yttrium orthotantalate(010) slab (space group P2/c), 5.4 Å film by PBE0@PBE => ionisation energy 9.26 eV
cadmium monoxide, (001) slab, about 7 Å thick, with Mg for the outermost Cd by DFT (PBE) => ionisation energy 4.66 eV
carbon(111) slab (space group Fd-3m), 10.3 Å film, hydrogen-capped by DFT-LDA => ionisation energy 3.85 eV
Sr2HfTiO6 (space group I4/m), (100) surface, 5.7 Å film by DFT (PBE) => ionisation energy 5.32 eV
ordered Hf0.5Ti0.5O2(001) slab (space group C2/m), 6.5 Å film by DFT (PBEsol) => ionisation energy 6.73 eV
α-lithium metaaluminate(11-20) slab (space group R-3m), 8.4 Å film by PBE+D3 => ionisation energy 5.80 eV
CdI2-type stannic selenide, isolated sheet, 5 layers by PBE+D3(BJ) => ionisation energy 5.82 eV
AlNO4(100) slab (space group P21), 11.6 Å film by r2SCAN meta-GGA => ionisation energy 7.72 eV
chalcopyrite BeSnP2(110) slab, 3.8 Å film by r2SCAN+D3(BJ) => ionisation energy 5.65 eV
GaInAsBi (space group R3m), (11-20) surface, 6.7 Å film by WC => ionisation energy 4.54 eV
hafnium(IV) sulfide, neutral S antisite on the Hf site in a sheet, 36-atom cell by DFT (PBE) (remark: doubtful) => ionisation energy 6.39 eV
t-zirconium oxide(100) slab, 7.1 Å film by DFT-LDA => ionisation energy 6.10 eV
Ga2Al2SbAs3(11-20) slab (space group R3m), 4.1 Å film by r2SCAN meta-GGA => ionisation energy 5.54 eV
Cu2Te4BrCl, isolated sheet by PBE+D3 => ionisation energy 5.08 eV
CuPt-ordered GaP0.5As0.5(11-20) slab, 3.9 Å film by HSE06@PBE => ionisation energy 5.79 eV
silicon(IV) oxide, (0001) slab, about 9 Å thick by DFT (PBEsol) => ionisation energy 8.37 eV
ordered Sn0.25Si0.75(10-10) slab (space group P-3m1), 3.5 Å film, hydrogen-capped by DFT (PBE) => ionisation energy 4.70 eV
ordered In0.5Al0.5N, (11-20) slab, about 8 Å thick (on the ordered crystal's own axes), with Y for the outermost In by DFT (PBE) => ionisation energy 3.38 eV
B3 aluminium arsenide(110) slab, 4.0 Å film by WC => ionisation energy 5.69 eV; vs observed: AlAs (F-43m): ionisation energy = 6 eV
zinc-blende InP (space group F-43m), (110) surface, 12.5 Å film by r2SCAN meta-GGA => ionisation energy 5.42 eV; vs observed: ionisation energy = 5.68 eV (single crystal, (110) face, photoelectric threshold)
boron nitride (space group P-6m2), isolated sheet, 4 layers by HSE06 hybrid DFT (remark: doubtful) => ionisation energy 6.68 eV
Mg3HgSTe3(11-20) slab (space group P3m1), 8.9 Å film by PW91 => ionisation energy 5.42 eV
CdZn2Se3(11-20) slab (space group P3m1), 4.2 Å film by HSE06@PBE => ionisation energy 6.50 eV
cubic aluminium nitride(110) slab (space group F-43m), 4.7 Å film by WC => ionisation energy 5.21 eV; vs observed: AlN (P63mc): ionisation energy = 9.5 eV (air-exposed epitaxial film, unchanged after sputter and anneal, synchrotron ARUPS)